Calculated properties

According to r²SCAN+rVV10, the reaction [CHO2]* + Mo(CO)6 → [CHO2]Mo(CO)5* + CO at a full inhibitor layer of HCOOH (bound by HCOOH → CHO2* + ½ H2; 5.6 per nm²) on pristine (100) surface of TiN (slab cell with a surface area of 1.78 nm²) (remark: not checked against measurements; from a constrained structure, not a true saddle; its electronic state is in doubt) has an activation barrier from the adsorbed state of 1.81 eV.